First-principles data

compound; symmetry; case; theory; result
Fe3CoPd2Ni6; Pm; -; DFT-PBEsol; "electronic DOS in a window of about ±0.4 eV centered on the Fermi energy 0.821 states/eV per atom; spin polarisation near the Fermi level -56.63 %; largest atomic spin magnetic moment 2.948 μ_B"
trirutile WV2O6; -; Mo at the W position (Mo_W), substitution level 1/4; DFT-PBEsol; "electronic DOS in a window of about ±0.4 eV centered on the Fermi energy 0.568 states/eV per atom; spin polarisation near the Fermi level 37.89 %; total magnetic moment per cell 11.98 μ_B; largest atomic spin magnetic moment 1.205 μ_B"